Calculated properties

Crystal; Symmetry; Theory; Inversion energy by r2SCAN (negative if inverted) [eV]
K3P4F3; P2/m; r²SCAN with spin-orbit coupling; 1.22
Cd2SrP2; P-3m1; r²SCAN with spin-orbit coupling; 1.21